We ran ωB97M-V//r2SCAN+rVV10 on the reaction Zn* + 2 F* + CH3OH(g) → ZnF(OCH3)(g) + HF(g) at the added Zn atom (originally bonded to 5 F) on ZnF2(110) with a single ZnF2 unit added (1.65 nm² surface cell) (remark: r2SCAN+rVV10 missed its lab check on which materials etch) and found that its overall reaction energy per atom removed is 2.79 eV.
We ran ωB97M-V//r2SCAN+rVV10 on the etch reaction MnCl2(s) + 2 H2(g) → MnH2(g) + 2 HCl(g) of MnCl2 (bulk) (R-3m) (remark: only r2SCAN+rVV10 has a lab check's verdict) and found that its overall reaction energy per atom removed is 5.91 eV.
When the reaction Co* + 2 Cl* + THF(g) → CoCl2(THF)(g) at the added Co atom (originally bonded to 4 Cl) on CoCl2(10-14) with one added CoCl2 unit (1.49 nm² cell) is calculated with rev-vdW-DF2//r2SCAN+rVV10 (remark: not checked against measurements), the overall reaction energy per atom removed is 0.37 eV.
When the etch reaction NiF2(s) + 2 CH3OH(g) → Ni(OCH3)2(g) + 2 HF(g) of NiF2 (bulk) (P42/mnm) is calculated with RPBE//r2SCAN+rVV10 (remark: only r2SCAN+rVV10 has a lab check's verdict), the overall reaction energy per atom removed is 1.71 eV.
When the reaction Al* + 3 F* + 3 H2O(g) → Al vacancy + Al(OH)3(g) + 3 HF(g) at a top Al atom (originally bonded to 5 F) on α-AlF3(01-12), five-coordinated site (1.92 nm² surface cell) is calculated with r2SCAN+rVV10 (remark: this method missed its lab check on which materials etch), the overall reaction energy per atom removed is 7.14 eV.
We ran rev-vdW-DF2//r2SCAN+rVV10 on the reaction Fe* + 3 F* + SiBr4(g) → Fe vacancy + FeF2Br(g) + SiFBr3(g) at a top Fe atom (originally bonded to 5 F) on 5-coordinated surface site of FeF3 (01-12) (1.33 nm² surface cell) (remark: r2SCAN+rVV10 missed its lab check on which materials etch) and found that its overall reaction energy per atom removed is 2.95 eV.
When the etch reaction CaO(s) + 2 Hhfac(g) → Ca(hfac)2(g) + H2O(g) of CaO (bulk) (Fm-3m) is calculated with HSE06-D3(BJ)//r2SCAN+rVV10 (remark: only r2SCAN+rVV10 has a lab check's verdict), the overall reaction energy per atom removed is -0.09 eV.
When the reaction Y* + 3 F* + SiBr4(g) → Y vacancy + YF2Br(g) + SiFBr3(g) at a top Y atom (originally bonded to 8 F) on (010) YF3 (1.66 nm² surface cell) is calculated with rev-vdW-DF2//r2SCAN+rVV10 (remark: r2SCAN+rVV10 missed its lab check on which materials etch), the overall reaction energy per atom removed is 5.15 eV.
We ran rev-vdW-DF2//r2SCAN+rVV10 on the reaction Ti* + 4 F* + 2 HCOOH(g) → Ti vacancy + TiF2(HCOO)2(g) + 2 HF(g) at a top Ti atom (originally bonded to 4 O and 2 F) on fluorinated anatase TiO2(101), with 10.3 F per nm² (1.16 nm² surface cell) (remark: r2SCAN+rVV10 missed its lab check on which materials etch) and found that its overall reaction energy per atom removed is 3.68 eV.
We ran RPBE//r2SCAN+rVV10 on the etch reaction SnF4(s) + CO(g) → SnF4(CO)(g) of SnF4 (bulk) (I4/mmm) (remark: only r2SCAN+rVV10 has a lab check's verdict) and found that its overall reaction energy per atom removed is 0.21 eV.
When the etch reaction InF3(s) + en(g) → InF3(en)(g) (en = ethylenediamine) of bulk InF3 (R-3c) is calculated with RPBE//r2SCAN+rVV10 (remark: only r2SCAN+rVV10 has a lab check's verdict), the overall reaction energy per atom removed is 0.39 eV.
We ran HSE06-D3(BJ)//r2SCAN+rVV10 on the reaction Pd* + 2 Cl* + CF3COOH(g) → Pd vacancy + PdCl(CF3COO)(g) + HCl(g) at a top Pd atom (originally bonded to 4 Cl) on α-PdCl2(110) (1.55 nm² cell) (remark: r2SCAN+rVV10 missed its lab check on which materials etch) and found that its overall reaction energy per atom removed is 5.81 eV.
When the etch reaction 1/2 Cu2O(s) + HCl(g) + PMe3(g) → CuCl(PMe3)(g) + 0.5 H2O(g) of Cu2O (bulk) (Pn-3m) is calculated with r2SCAN+rVV10, the overall reaction energy per atom removed is -0.72 eV.
We ran RPBE//r2SCAN+rVV10 on the reaction Hf* + 4 F* + 3 NH3(g) → Hf vacancy + HfF(NH2)3(g) + 3 HF(g) at a top Hf atom (originally bonded to 6 F) on (100) HfF4 (1.52 nm² surface cell) (remark: r2SCAN+rVV10 missed its lab check on which materials etch) and found that its overall reaction energy per atom removed is 4.47 eV.
We ran r2SCAN+rVV10 on the etch reaction ScF3(s) + 3 H2O(g) → Sc(OH)3(g) + 3 HF(g) of bulk ScF3 (Pm-3m) and found that its overall reaction energy per atom removed is 5.67 eV.
We ran RPBE//r2SCAN+rVV10 on the etch reaction CoO(s) + 2 CF3COOH(g) → Co(CF3COO)2(g) + H2O(g) of bulk CoO (Fm-3m) (remark: only r2SCAN+rVV10 has a lab check's verdict) and found that its overall reaction energy per atom removed is 0.23 eV.
We ran rev-vdW-DF2//r2SCAN+rVV10 on the reaction Pb* + 2 F* + 2 NH3(g) → Pb vacancy + PbF2(NH3)2(g) at a top Pb atom (originally bonded to 7 F) on β-PbF2(111) slab (1.35 nm² surface cell) (remark: not checked against measurements; the vacancy's form may be peculiar to r2SCAN+rVV10) and found that its overall reaction energy per atom removed is 1.85 eV.
When the reaction Hf* + 4 F* + 2 NMe3(g) → Hf vacancy + HfF4(NMe3)2(g) at a top Hf atom (originally bonded to 6 F; already out on the surface, 6.3 Å from its lattice site) on fluorinated m-HfO2(-111) with 18.3 F/nm² (rebuilt surface, 1.31 nm² simulation cell) is calculated with ωB97M-V//r2SCAN+rVV10 (remark: not checked against measurements; the surface has many rebuilt forms, and lower ones may exist; the surface is metastable, as it has a lower form), the overall reaction energy per atom removed is 0.28 eV.
We ran rev-vdW-DF2//r2SCAN+rVV10 on the reaction Mg* + 2 F* + THF(g) → Mg vacancy + MgF2(THF)(g) at a top Mg atom (originally bonded to 5 F) on (110) MgF2 (1.58 nm² surface cell) (remark: not checked against measurements) and found that its overall reaction energy per atom removed is 4.23 eV.
We ran RPBE//r2SCAN+rVV10 on the reaction In* + 3 F* + 3 HI(g) → In vacancy + InI3(g) + 3 HF(g) at a top In atom (originally bonded to 3 O and 3 F) on F-terminated bixbyite In2O3(111) (3.4 F nm⁻²) (1.78 nm² surface cell) (remark: r2SCAN+rVV10 missed its lab check on which materials etch) and found that its overall reaction energy per atom removed is 1.20 eV.
When the reaction Sn* + 4 CH3SH(g) → Sn vacancy holding 4 H + Sn(SCH3)4(g) at a top Sn atom (originally bonded to 5 O) on clean SnO2(110) (rutile) (1.29 nm² surface cell) is calculated with HSE06-D3(BJ)//r2SCAN+rVV10 (remark: r2SCAN+rVV10 missed its lab check on which materials etch; sensitive to the slab's thickness), the overall reaction energy per atom removed is -2.33 eV.
When the reaction Hf* + 4 F* + 2 PMe3(g) → Hf vacancy + HfF4(PMe3)2(g) at a top Hf atom (originally bonded to 6 F) on amorphous HfOF2 (1.39 nm² surface cell) is calculated with HSE06-D3(BJ)//r2SCAN+rVV10 (remark: not checked against measurements; one site of one small amorphous model), the overall reaction energy per atom removed is 0.81 eV.
When the reaction Ga* + 3 F* + 2 SiBr4(g) → Ga vacancy + GaFBr2(g) + 2 SiFBr3(g) at a top Ga atom (originally bonded to 5 F) on GaF3(01-12) at its fivefold site (2.01 nm² cell) is calculated with rev-vdW-DF2//r2SCAN+rVV10 (remark: r2SCAN+rVV10 missed its lab check on which materials etch), the overall reaction energy per atom removed is 1.71 eV.
We ran rev-vdW-DF2//r2SCAN+rVV10 on the etch reaction 1/2 Cr2O3(s) + 3 CH3COOH(g) → Cr(CH3COO)3(g) + 1.5 H2O(g) of Cr2O3 (bulk) (R-3c) (remark: only r2SCAN+rVV10 has a lab check's verdict; the last uptake includes an O atom's return to its site) and found that its overall reaction energy per atom removed is 0.51 eV.
When the etch reaction AgCl(s) + HI(g) → AgI(g) + HCl(g) of AgCl (bulk) (Fm-3m) is calculated with HSE06-D3(BJ)//r2SCAN+rVV10 (remark: only r2SCAN+rVV10 has a lab check's verdict), the overall reaction energy per atom removed is 1.78 eV.
We ran RPBE//r2SCAN+rVV10 on the reaction Li* + F* + en(g) → Li vacancy + LiF(en)(g) (en = ethylenediamine) at a top Li atom (originally bonded to 5 F) on LiF(100) (1.18 nm² cell) (remark: not checked against measurements) and found that its overall reaction energy per atom removed is 2.14 eV.
We ran ωB97M-V//r2SCAN+rVV10 on the etch reaction CuCl(s) + 2 CO(g) → CuCl(CO)2(g) of CuCl (bulk) (F-43m) (remark: only r2SCAN+rVV10 has a lab check's verdict) and found that its overall reaction energy per atom removed is 0.53 eV.
When the reaction Cu* + 2 Cl* + Hacnac(g) → Cu vacancy + CuCl(acnac)(g) + HCl(g) (acnac = 4-iminopent-2-en-2-olate) at a top Cu atom (originally bonded to 4 Cl) on CuCl2(001) (1.67 nm² cell) is calculated with HSE06-D3(BJ)//r2SCAN+rVV10 (remark: r2SCAN+rVV10 missed its lab check on which materials etch; a lower magnetic state may exist; its electronic state is in doubt), the overall reaction energy per atom removed is 3.16 eV.
We ran rev-vdW-DF2//r2SCAN+rVV10 on the etch reaction SrF2(s) + 2 CH3COOH(g) → Sr(CH3COO)2(g) + 2 HF(g) of SrF2 (bulk) (Fm-3m) (remark: only r2SCAN+rVV10 has a lab check's verdict) and found that its overall reaction energy per atom removed is 3.59 eV.
We ran RPBE//r2SCAN+rVV10 on the reaction Zr* + 4 F* + 4 HNMe2(g) → Zr vacancy + Zr(NMe2)4(g) + 4 HF(g) at a top Zr atom (originally bonded to 6 F) on amorphous ZrF4 (1.39 nm² surface cell) (remark: r2SCAN+rVV10 missed its lab check on which materials etch; one site of one small amorphous model) and found that its overall reaction energy per atom removed is 6.67 eV.
We ran rev-vdW-DF2//r2SCAN+rVV10 on the reaction Ba* + 2 F* + 2 HNMe2(g) → Ba vacancy + Ba(NMe2)2(g) + 2 HF(g) at a top Ba atom (originally bonded to 7 F) on (111) BaF2 (1.48 nm² surface cell) (remark: r2SCAN+rVV10 missed its lab check on which materials etch) and found that its overall reaction energy per atom removed is 8.81 eV.
We ran HSE06-D3(BJ)//r2SCAN+rVV10 on the etch reaction FeCl2(s) + 2 NH3(g) → FeCl2(NH3)2(g) of FeCl2 (bulk) (C2/m) (remark: only r2SCAN+rVV10 has a lab check's verdict) and found that its overall reaction energy per atom removed is 0.17 eV.